DFT results

| compound | system | method | remark | result |
|---|---|---|---|---|
| a-InGaZnO4 (6.9 OH/nm²) | band of the antisymmetric C-H stretch of CH3 bonded to Al (4 modes per cell) at the reacting site before the step O-H* + O-AlMe2* → (O)2AlMe* + CH4 (earlier: AlMe3 monomer binds at O-H and loses Me as CH4), 1.2 nm² surface cell | r2SCAN+rVV10 | not checked against measurements; one small patch, and a learned potential made the glass; noisy force constants | I_IR per cell (E ⊥ surface) 23 km/mol |
| β-Si3N4(0001) surface terminated with 6.0 NH2 and 6.0 NH per nm² | band of the antisymmetric N-B stretch of BH2 bonded to B and N (2 modes per cell) at the reacting site after the step N-H* + B2H6 → N-B2H5* + H2, 1.5 nm² surface cell | DFT (PBEsol) | not checked against measurements; the product may have lower forms; rough, from few k-points | infrared band strength per cell, summed over the two in-plane axes 65 km/mol |
| TMS-functionalized SiO2(101) (α-cristobalite, 2.4 OTMS and 2.4 OH per nm²) | band of the O-H stretch of weakly hydrogen-bonded OH bonded to Si (one mode per cell) at the reacting site after the step O-H* + HfCl4 → O-HfCl3* + HCl, 1.6 nm² surface cell | rev-vdW-DF2 | not checked against measurements; one of several forms of this termination; the product may have lower forms | I_IR per cell (E ⊥ surface) 14 km/mol |
| OH-covered monoclinic HfO2(-111) (2.3 terminal OH nm⁻², 2.3 bridging OH nm⁻²) | band of the bend of OH bonded to two Hf (the lower in wavenumber of 2 such; one mode per cell) at the reacting site after the step O-H* + ZrCl4 → O-ZrCl3* + HCl, 1.3 nm² surface cell | r2SCAN+rVV10 | not checked against measurements; the product may have lower forms | I_IR per cell (E ⊥ surface) 17 km/mol |